{"compound": "BaPbO3", "space_group": "Imma", "method": "AM05", "calculated band gap [eV]": 0.25}
{"compound": "Sn2Cd2PbS5", "space_group": "I4/mmm", "method": "r2SCAN+rVV10", "calculated band gap [eV]": 0.00}